Simulation summary

BiMg5 in No. 155 was studied in DFT (r2SCAN), where its volume-normalised absorption cross-section of a small spherical particle in water over 400–700 nm equals 7.7 μm²/μm³ and its volume-normalised absorption cross-section of a small spherical particle in water over 700–1350 nm equals 2.2 μm²/μm³. Within DFT (r2SCAN), Ag4Al8La in No. 139 is found to have a volume-normalised absorption cross-section of a small spherical particle in water over 400–700 nm of 10 μm²/μm³ and a volume-normalised absorption cross-section of a small spherical particle in water over 700–1350 nm of 3.4 μm²/μm³. LaBi2O4Se in P4/mmm was studied in DFT (r2SCAN), where its volume-normalised absorption cross-section of a small spherical particle in water over 400–700 nm equals 3.9 μm²/μm³ and its volume-normalised absorption cross-section of a small spherical particle in water over 700–1350 nm equals 10 μm²/μm³. Within DFT (r2SCAN), NbO2 in P2/c is found to have a volume-normalised absorption cross-section of a small spherical particle in water over 400–700 nm of 23 μm²/μm³ and a volume-normalised absorption cross-section of a small spherical particle in water over 700–1350 nm of 9.9 μm²/μm³. Within r²SCAN+rVV10, Te in C2/m is found to have a volume-normalised absorption cross-section of a small spherical particle in water over 400–700 nm of 4.5 μm²/μm³ and a volume-normalised absorption cross-section of a small spherical particle in water over 700–1350 nm of 0.77 μm²/μm³. Within DFT (r2SCAN), AgAuBa2 in No. 38 is found to have a volume-normalised absorption cross-section of a small spherical particle in water over 400–700 nm of 39 μm²/μm³ and a volume-normalised absorption cross-section of a small spherical particle in water over 700–1350 nm of 8.8 μm²/μm³. PuS2 in No. 129 was studied in DFT (r2SCAN), where its volume-normalised absorption cross-section of a small spherical particle in water over 400–700 nm equals 23 μm²/μm³ and its volume-normalised absorption cross-section of a small spherical particle in water over 700–1350 nm equals 7.8 μm²/μm³. ordered Hf0.5Zr0.5Si in No. 31 was studied in DFT (r2SCAN), where its volume-normalised absorption cross-section of a small spherical particle in water over 400–700 nm equals 14 μm²/μm³ and its volume-normalised absorption cross-section of a small spherical particle in water over 700–1350 nm equals 4.8 μm²/μm³. IrYZn in No. 189 was studied in DFT (r2SCAN), where its volume-normalised absorption cross-section of a small spherical particle in water over 400–700 nm equals 14 μm²/μm³ and its volume-normalised absorption cross-section of a small spherical particle in water over 700–1350 nm equals 3.8 μm²/μm³. Br6LiPb2 in No. 58 was studied in r²SCAN+rVV10, where its volume-normalised absorption cross-section of a small spherical particle in water over 400–700 nm equals 5.3 μm²/μm³ and its volume-normalised absorption cross-section of a small spherical particle in water over 700–1350 nm equals 5.7 μm²/μm³. Within DFT (r2SCAN), La4N5Nb in No. 79 is found to have a volume-normalised absorption cross-section of a small spherical particle in water over 400–700 nm of 7.6 μm²/μm³ and a volume-normalised absorption cross-section of a small spherical particle in water over 700–1350 nm of 19 μm²/μm³. SbSe6Ti2 in No. 12 was studied in r²SCAN+rVV10, where its volume-normalised absorption cross-section of a small spherical particle in water over 400–700 nm equals 11 μm²/μm³ and its volume-normalised absorption cross-section of a small spherical particle in water over 700–1350 nm equals 6.7 μm²/μm³.